formation of Rh(CH2CHCH2)(CO)* and CO* from Rh(CH2CHCH2)(CO)2* on the (111) facet of Rh already carrying 7.9 CO* per nm², 1.01 nm² cell by r2SCAN+rVV10//rev-vdW-DF2 (remark: the same calculation in rev-vdW-DF2 missed its lab check on clean surfaces' barriers; the slab's lower magnetic state isn't used) -> barrier height from the adsorbed reactant to the transition state 0.38 eV, energy of the activated complex relative to the reactant in the gas phase -2.44 eV, change in apparent activation energy relative to the clean surface, both measured from the gas phase 1.10 eV
Mo(CO)6* → Mo(CO)5* + CO* on Mo(321) by RPBE//rev-vdW-DF2 -> barrier height from the adsorbed reactant to the transition state 0.01 eV, energy of the activated complex relative to the reactant in the gas phase -2.39 eV
HCOOH* → COOH* + H* on Ru(0001) already carrying 5.9 × 10¹⁴ O adatoms/cm², 1.02 nm² cell by optB88-vdW//rev-vdW-DF2 (remark: the same calculation in rev-vdW-DF2 missed its lab check on clean surfaces' barriers; the barrier may be too high, as the path starts above the reactants' lowest state) -> barrier height from the adsorbed reactant to the transition state 0.99 eV, reverse activation barrier from the separately adsorbed products 0.93 eV, change in apparent activation energy relative to the clean surface, both measured from the gas phase 0.46 eV
the reaction Ir(EtCp)(CO)2* → Ir(EtCp)(CO)* + CO* on Ir(111) by r2SCAN+rVV10//rev-vdW-DF2 (remark: the same calculation in rev-vdW-DF2 missed its lab check; an adsorbate's ring lies on the surface, and has nearly left its metal) -> barrier height from the adsorbed reactant to the transition state 0.17 eV